Calculated properties

At the r2SCAN+U+rVV10 level, monoclinic Mg2VBr6 [C2/m] shows a hole mass (along b) of 4.8 m_e.